Simulation summary

compound; symmetry; case; method; remark; result
gaseous SF3Cl; -; name: chlorotrifluorosulfur; ωB97M-V without VV10//ωB97X-D3(BJ); not checked against measurements; orientationally averaged static electronic polarizability 6.29 Å^3
Cu native-oxide surrogate, Cu2O(100) with 5.6 bridging OH per square nanometer; -; "tricarbonyl(trimethylenemethane)ruthenium adsorbed on a full inhibitor layer of 3-hexyne (bound by hexyne + H* → C6H11*; 2.8 per nm²), in-plane cell area 1.43 nm²"; r²SCAN+rVV10; -; "nearest-neighbor distance from the molecule's O to surface H 2.19 Å; z(Ru, precursor) − z(top heavy atom, undisturbed layer) 1.4 Å; Bader charge of the adsorbate -0.01 e"
Pt (111), bare; -; "reaction MoO2Cl2 → MoO2Cl* + Cl* at a full inhibitor layer of ethanol (bound by EtOH → C2H5O* + ½ H2; 4.2 per nm²), less one molecule per cell,, in-plane cell area 1.67 nm²"; optB88-vdW//r²SCAN+rVV10; "not checked against measurements; a lower path may exist; from a constrained structure, not a true saddle; the top may be a constrained point on the way into the layer"; "TS energy relative to separated reactants -0.02 eV; E_TS(inhibited) − E_TS(uninhibited), each at its best site 1.09 eV"
substitutional Mn–S vacancy complex, with Mn at the W site, in freestanding monolayer 2H-WS2; -; -; r²SCAN+rVV10 + SOC; such values missed their lab check; "(+1/0) defect level above the top of the valence band -0.23 eV; donor ionization energy (+1/0) 1.94 eV; position of the +1/0 defect transition level relative to E_vac -5.95 eV; acceptor ionization energy (0/-1) 1.18 eV; (0/-1) defect level below the bottom of the conduction band 0.53 eV; position of the 0/-1 defect transition level relative to E_vac -4.54 eV"
H_i near the a-Al2O3/a-InGa3Zn2O8 interface; -; site in a-InGa3Zn2O8 at 5.5 Å from interface no. 2, bound to 1 O in the +1 state and to 2 Ga in the -1 state; HISS; "one site in one model; one charge is only metastable; the glass itself may hold the carrier; the same calculation in HSE06 missed its lab check"; E(+1/-1) − E_V, with E_V of amorphous InGa3Zn2O8 4.24 eV
amorphous In-Ga-Zn-O (In:Ga:Zn = 2:1:1); -; O vacancy (charge +1); r2SCAN meta-GGA; "not checked against measurements; a learned potential made the glass; such forms are almost never the stable ones; some sites may ionize in a larger cell"; "square root of the second central moment of the full In, Ga and H EPR hyperfine pattern (mean over 24 sites) 207.9 mT; σ of the entire EPR pattern (In, Ga and H hfs), min of 24 sites 50.3 mT; highest root-mean-square width of the overall ESR hyperfine envelope from In, Ga and H nuclei among 24 sites 417.6 mT; 1σ scatter over 24 sites in the square root of the second central moment of the full ESR spectrum from In, Ga and H hyperfine splittings 112.4 mT"
2H-WSe2 (P63/mmc) with Re on 4.17% of the W sites (6.7×10²⁰ cm⁻³); -; bulk layered crystal, periodic array of neutral dopants, at the undoped r2SCAN+rVV10 lattice, site symmetry mm2, no spin-orbit coupling; r²SCAN on r²SCAN+rVV10 geometries; "not checked against measurements; another form is close in energy, and other methods may prefer it; one dopant per cell can't show mixed charge states"; number of delocalized host-band carriers per dopant atom 0.00
the reaction CCHCHCO* → CHCHC* + CO* on Ru(10-11); -; -; harmonic transition-state theory on rev-vdW-DF2; this method missed its lab check on barriers; "log₁₀ of the forward rate constant k_f (s⁻¹) at 200 °C 6.2; log₁₀ of the forward rate constant k_f (s⁻¹) at 300 °C 7.6; log₁₀ of the forward rate constant k_f (s⁻¹) at 400 °C 8.6; log10(k_rev/s⁻¹) at 300 °C, per site at unit coverages 1.5"
amorphous In-Ga-Zn-O (In:Ga:Zn = 1:3:6); -; "O atom (bonded to 1 Ga and 2 Zn; 3.68 Å from the defect) at interstitial H (charge -1; as a hydroxyl; nearest metals Zn at 2.4 Å, Zn at 2.4 Å, Zn at 2.6 Å, Ga at 2.7 Å and Ga at 2.8 Å)"; r2SCAN meta-GGA; "not checked against measurements; a learned potential made the glass; metals trap two of the electrons, and in HSE06 such forms are almost never as stable as charge +1; includes a lasting rearrangement of the glass; without the cell's charged background, about 0.2 eV higher per unit of positive charge; with the core hole its sign may differ"; "initial-state O 1s binding energy relative to the average for oxygen in the defect-free film 0.31 eV; initial-state O 1s core-level binding energy shift relative to the same atom in the defect-free structure -0.03 eV"
β-Ga2O3; C2/m; Mn on Ga's site, charge +1, spin 3/2, on the Ga site with 6 O at a mean 2.00 Å, about Cs symmetry, nucleus: Ga with 6 O at 1.92 to 2.13 Å, 3.1 Å from the atom with the most spin, mean of 2 alike; DD-PBE0 on HSE06 geometries; -; "⁶⁹Ga nuclear quadrupole coupling eQV_zz/h 10.9 MHz; Voronoi spin population of the atom 0.003 electrons"
interstitial F at the (112)[1-10] symmetric tilt grain boundary in θ-CuAl2; -; one solute atom per 0.83 nm²; RPBE; "not checked against measurements; the fracture surfaces are metastable"; free-surface minus interface segregation energy per solute atom (Rice-Wang, negative = embrittling), with the most stable site on either fracture surface -1.55 eV
uncovered (111) face of CoSi2 with a terminal silicon–cobalt–silicon trilayer; -; "F atom (bonded to C; one of 6 alike) of intact adsorbed hexafluoroacetylacetone (enol), adsorbate coverage of 0.91 per nm²"; r²SCAN on r²SCAN+rVV10 geometries; -; "Bader effective charge of fluorine in the ground state -0.65 e; Q_Bader of F (final state, incl. core-hole charge) 0.06 e; adsorbate's uptake of Bader electrons in response to core ionisation (overstates the charge transfer) 0.57; spread of the F 1s initial-state shifts across like atoms (highest minus lowest) 0.56 eV"